Calculated properties

Q: What does DD-RSH-CAM give for interstitial W in zinc-blende InP (F-43m)?
A: The nearest-neighbour W–P distance, charge state +4 is 2.40 Å, the nearest-neighbour W–P distance, charge state +3 is 2.43 Å, the nearest-neighbour W–P distance, charge state +2 is 2.47 Å and the nearest-neighbour W–P distance, charge state +1 is 2.33 Å.